Crystal; Space group; Theory; Surface energy [J/m2]
Tl2SiF6(0001); #164; r2SCAN+rVV10; 0.22